Simulation summary

Within HSE06, MoHfN2 in Pnma is found to have a magnetization M of 0.00 μB/atom. juangodoyite Na2Cu(CO3)2 in P21/c was studied in r2SCAN (remark: the magnetic order is undecided), where its magnetization M equals 0.09 μB/atom. NiAs-type NiTe in P63/mmc was studied in r2SCAN (remark: the magnetic order is undecided), where its magnetization M equals 0.00 μB/atom. Within r2SCAN+rVV10, Al2MgSiN4 in Pmn21 is found to have a magnetization M of 0.00 μB/atom. Within r2SCAN+U, FeCu2Na3O6 in C2/m is found to have a magnetization M of 0.00 μB/atom. Sb4SiSe8 in F-43m was studied in r2SCAN+rVV10, where its magnetization M equals 0.00 μB/atom. Within r2SCAN, Fe9Nb2Y in R-3m is found to have a magnetization M of 1.52 μB/atom. Within r2SCAN, FeCo4In5 in P4/mmm (remark: the magnetic order is undecided) is found to have a magnetization M of 0.00 μB/atom.